Calculated properties

Q: What does r²SCAN give for a neutral Cu-site vacancy (V_Cu) in KH3Cu2Se2O10 in C2/m (relative to the pure elements, supercell of 36 atoms) (remark: doubtful)?
A: The formation energy is 3.50 eV.

Task: estimate the rVV10 result for a neutral S-site vacancy (V_S) (site 3 of 3) in NbWS3Te in Pm (relative to the pure elements, supercell of 36 atoms).
Answer: formation energy 3.16 eV

Task: estimate the SevenNet-0 (machine-learned potential) result for a neutral Ta-site vacancy (V_Ta) in Hf2TaGe2 in P4/mbm (relative to the pure elements, supercell of 30 atoms).
Answer: formation energy 1.10 eV

Q: What does PET-OMat-S (machine-learned potential) give for neutral Ge on the Cu site (Ge_Cu) in CaCoCuGe2 in I-4m2 (relative to the pure elements, supercell of 25 atoms)?
A: The formation energy is 0.73 eV.

Q: What does HSE06 give for neutral Au on the Y site (Au_Y) in LaYAuZn in P4mm (relative to the pure elements, supercell of 32 atoms) (remark: doubtful: it includes the strain energy of another functional's geometry)?
A: The formation energy is 0.81 eV.

Task: estimate the PBEsol result for a neutral Al-site vacancy (V_Al) in SrAg2Al3 in P6/mmm (relative to the pure elements, supercell of 36 atoms).
Answer: formation energy 1.39 eV

Q: What does HSE06 give for a neutral Li-on-Cu antisite in Li5CuO4 in C2/m (40-atom cell, from the pure elements) (remark: doubtful: it includes the strain energy of another functional's geometry)?
A: The formation energy is 1.17 eV.

Task: estimate the PET-MAD-S 1.6 (machine-learned potential) result for neutral Mo on the Nb site (Mo_Nb) in Nb2MoCu in P4/mmm (relative to the pure elements, supercell of 32 atoms).
Answer: formation energy 0.52 eV

Q: What does HSE06 give for neutral Pd on the Zn site (Pd_Zn) (next to 4 Pd and 4 Zn) in TiPdZn2 in F-43m (relative to the pure elements, supercell of 32 atoms) (remark: doubtful: it includes the strain energy of another functional's geometry)?
A: The formation energy is -0.02 eV.

Task: estimate the HSE06 result for a neutral Nb-site vacancy (V_Nb) in Ta3NbC2N2 in P-6m2 (relative to the pure elements, supercell of 32 atoms) (remark: doubtful: it includes the strain energy of another functional's geometry).
Answer: formation energy 4.83 eV

Q: What does r²SCAN+D3(BJ)-ATM give for neutral Pt on the Ru site (Pt_Ru) (site 2 of 2) in Ru4Pt3 in I4/mmm (supercell size: 35 atoms, chemical potential limit: Ru-rich) (remark: doubtful: it includes the strain energy of another functional's geometry)?
A: The formation energy is 0.01 eV.

Q: What does MACE-MPA-0 (machine-learned potential) give for a neutral Zr vacancy (6-fold site) in Hf2Zr3N4 in P-3m1 (36-atom cell, from the pure elements)?
A: The formation energy is 2.40 eV.

Task: estimate the TM result for a neutral B interstitial defect (B_i) in TaPt12Al3 in P4/mmm (relative to the pure elements, supercell of 32 atoms) (remark: doubtful: it includes the strain energy of another functional's geometry).
Answer: formation energy 1.37 eV

Q: What does MACE-MPA-0 (machine-learned potential) give for a neutral Ba-site vacancy (V_Ba) in Ba3Nb4O12 in Im-3m (relative to the pure elements, supercell of 38 atoms)?
A: The formation energy is 3.25 eV.

Q: What does PBEsol give for neutral interstitial In (In_i) in ordered In0.8Ga0.2N in Imm2 (relative to the pure elements, supercell of 30 atoms)?
A: The formation energy is 5.36 eV.

Q: What does r²SCAN give for a neutral Al vacancy (site 2 of 6) in Ti4NiAgAl6 in Imm2 (24-atom cell, from the pure elements)?
A: The formation energy is 1.98 eV.

Task: estimate the TM result for a neutral Al-on-Co antisite in Ti2Mn2Co2GaAl in P-4m2 (32-atom cell, from the pure elements) (remark: doubtful: it includes the strain energy of another functional's geometry).
Answer: formation energy 0.30 eV

Q: What does r²SCAN give for a neutral Se-site vacancy (V_Se) in CsCrSe2 in R-3m (relative to the pure elements, supercell of 52 atoms)?
A: The formation energy is 2.95 eV.

Q: What does r²SCAN+SOC give for a neutral Y-site vacancy (V_Y) (20-fold site) in Y3Ir7B2 in C2/m (relative to the pure elements, supercell of 36 atoms) (remark: doubtful: it includes the strain energy of another functional's geometry)?
A: The formation energy is 4.48 eV.

Q: What does PET-OMAD-S (machine-learned potential) give for a neutral Sr-site vacancy (V_Sr) in ordered Sr0.25Ca0.75Ag in Pmm2 (relative to the pure elements, supercell of 32 atoms)?
A: The formation energy is 2.01 eV.

Task: estimate the r²SCAN+rVV10 result for neutral interstitial Sn (Sn_i) in Ti6Sn2O in P-3m1 (relative to the pure elements, supercell of 27 atoms).
Answer: formation energy 4.69 eV

Q: What does HSE06 give for a neutral Sb-site vacancy (V_Sb) (site 1 of 2) in B7P4AsSb2 in Cm (relative to the pure elements, supercell of 28 atoms) (remark: doubtful: it includes the strain energy of another functional's geometry)?
A: The formation energy is 4.39 eV.

Q: What does r²SCAN give for a neutral Sn-site vacancy (V_Sn) in Cs2Sn2O3 in R-3m (relative to the pure elements, supercell of 28 atoms)?
A: The formation energy is 4.13 eV.

Task: estimate the WC result for a neutral Mg-on-Si antisite in Mg2Si in Fm-3m (48-atom cell, Si-rich) (remark: doubtful: it includes the strain energy of another functional's geometry).
Answer: formation energy 3.25 eV

Q: What does OFR2 give for a neutral Rh-site vacancy (V_Rh) (next to 7 Pt, 4 Rh and 1 Ta) in TaRh6Pt5 in Cmmm (relative to the pure elements, supercell of 36 atoms) (remark: doubtful: it includes the strain energy of another functional's geometry)?
A: The formation energy is 1.77 eV.

Q: What does r²SCAN give for a neutral Zr-site vacancy (V_Zr) in ZrCo2Zn in Fm-3m (relative to the pure elements, supercell of 32 atoms)?
A: The formation energy is 4.56 eV.

Task: estimate the SevenNet-l3i5 (machine-learned potential) result for a neutral Al-on-Mn antisite in MnPdAl2 in P4/mmm (32-atom cell, from the pure elements).
Answer: formation energy 0.05 eV

Task: estimate the r²SCAN result for neutral Te on the S site (Te_S) in ordered CdS0.5Te0.5 in I-42d (relative to the pure elements, supercell of 40 atoms).
Answer: formation energy 0.60 eV

Q: What does r²SCAN+rVV10 give for a neutral Ti-site vacancy (V_Ti) in Ti2NbB4 in Immm (relative to the pure elements, supercell of 35 atoms)?
A: The formation energy is 5.18 eV.

Task: estimate the HSE06 result for a neutral Sn-site vacancy (V_Sn) (site 3 of 3) in La2Ir3PtSn4 in P-4m2 (relative to the pure elements, supercell of 30 atoms) (remark: doubtful: it includes the strain energy of another functional's geometry).
Answer: formation energy 2.94 eV

Task: estimate the HSE06 result for a neutral Cr-site vacancy (V_Cr) in CrAuF6 in R-3 (relative to the pure elements, supercell of 32 atoms) (remark: doubtful: it includes the strain energy of another functional's geometry).
Answer: formation energy 11.13 eV

Task: estimate the HSE06 result for a neutral Ge-site vacancy (V_Ge) (4-fold site) in NiNbGe2 in P4/nmm (relative to the pure elements, supercell of 32 atoms) (remark: doubtful: it includes the strain energy of another functional's geometry).
Answer: formation energy 3.33 eV